Within HISS, LaCuAs (P6₃/mmc) (on the lattice of LaAgAs) (remark: without LO-TO splitting) is found to have a top optical phonon of 155 cm⁻¹.

Within EAM (force field), Ta₂WNi (P4/mmm) (remark: without LO-TO splitting) is found to have a top optical phonon of 213 cm⁻¹.

Sr₂BN₂Cl (R3̄m) was studied in DFT-r2SCAN (remark: without LO-TO splitting), where its top optical phonon equals 1760 cm⁻¹.

SrPb3S4 (R-3m) (+0.5% uniaxial strain along [1-100]) was studied in DFT-r2SCAN (remark: without LO-TO splitting), where its top optical phonon equals 249 cm⁻¹.